Calculated properties

- Sc4AlC2Pb (P-6m2): PET-OMAD-S (machine-learned potential) K_0 79 GPa
- Ag3RuHf4 (P4/mmm): PBEsol K_0 143 GPa
- PdVS2 (P-6m2): r²SCAN K_0 118 GPa
- CdEu (Pnma): PET-OMat-S (machine-learned potential) K_0 26 GPa
- GaRuCr (P3m1): MACE-MPA-0 (machine-learned potential) K_0 169 GPa
- AgPt6Zr (P4/mmm): PET-OMat-S (machine-learned potential) K_0 202 GPa
- Al6SbAs5 (R3): MACE-MPA-0 (machine-learned potential) K_0 76 GPa
- BiLi3O4 (I-43m), in the Li3NbO4 lattice: HSE06 K_0 135 GPa
- CuNiSr2P2 (P-6m2): PBEsol K_0 81 GPa
- ordered Zn0.5Hg0.5S0.25Te0.75 (R3m): Stillinger-Weber (force field) K_0 51 GPa
- In2Pt2Mg3 (R-3m): MACE-MPA-0 (machine-learned potential) K_0 75 GPa
- Ta2W6Cr3 (C2/m): PBEsol K_0 280 GPa